Calculated properties

Compound & Functional & Remark & log10 of the first-order rate coefficient at the high-pressure limit, in s⁻¹, at 200 °C & log10 of the first-order rate coefficient at the high-pressure limit, in s⁻¹, at 300 °C & log10 of the first-order rate coefficient at the high-pressure limit, in s⁻¹, at 400 °C \\
\hline
gas-phase reaction MoEt6 → MoHEt5 + C2H4 & transition-state theory on ωB97M(2)//PBE0-D3(BJ) & not checked against measurements & 3.7 & 5.5 & 6.8 \\